hexagonal cobalt (P6₃/mmc), step along the [12̄10] direction, of the type produced by an offcut toward (101̄0), on the (101̄1)-oriented surface, unreconstructed, terrace ending in a close pair of planes, one layer high, from the vicinal (20-21) surface with terraces 8.0 Å wide, second lowest-energy edge termination in PBEsol, whose least coordinated atom is Co with 6 neighbours by DFT (PBEsol) (remark: the same calculation in r2SCAN+rVV10 missed its lab check; depends on the convention for the terraces' area, here their perpendicular projection) => step formation energy per period 495 meV, step formation energy per length 201.7 meV/Å
cubic titanium nitride (Fm3̄m), triangular-microfaceted close-packed step (B step) between Ti-terminated (111) terraces, unreconstructed, one layer high, from the vicinal (553) surface with terraces 11.2 Å wide, lowest-energy edge termination in PBEsol at midway chemical potentials, whose least coordinated atom is Ti with 3 neighbours, with 0.67 more N atoms per period than the crystal and its terraces would have by LDA on rescaled PBEsol geometries (remark: the same calculation in r2SCAN+rVV10 missed its lab check; the unreconstructed terrace may be unstable against steps) => step formation energy per period (chemical potentials midway between the pure elements' limits) -564 meV, step formation energy per length (chemical potentials midway between the pure elements' limits) -190.8 meV/Å, step formation energy per period (Ti-rich, at pure Ti's chemical potential) 888 meV, step formation energy per period (N-rich, at pure N's chemical potential) -2016 meV